Computed values

MgBe2Te3 (Cmc21), temperature: 300 by Boltzmann equation in r2SCAN → mean lattice thermal conductivity at 300 K by the Boltzmann equation in r2SCAN 17.07 W/(m K), lattice thermal conductivity in r2SCAN at 300 K in the worst direction 15.6 W/(m K), ratio of the best direction's lattice thermal conductivity to the worst's at 300 K by the Boltzmann equation in r2SCAN 1.18, mean width of the phonons, as a share of their frequency, at 300 K by the Boltzmann equation in r2SCAN 0.56 %, share of the lattice thermal conductivity that is tunnelling between modes at 300 K by the Boltzmann equation in r2SCAN 0.47 %
Cu4HfSe4 (P-43m), temperature: 300 by Boltzmann equation in r2SCAN → mean lattice thermal conductivity at 300 K by the Boltzmann equation in r2SCAN 2.40 W/(m K), lattice thermal conductivity in its worst direction at 300 K by the Boltzmann equation in r2SCAN 2.40 W/(m K), ratio of the best direction's lattice thermal conductivity to the worst's at 300 K by the Boltzmann equation in r2SCAN 1.00, mean width of the phonons, as a share of their frequency, at 300 K by the Boltzmann equation in r2SCAN 4.27 %, share of the lattice thermal conductivity that is tunnelling between modes at 300 K by the Boltzmann equation in r2SCAN 4.67 %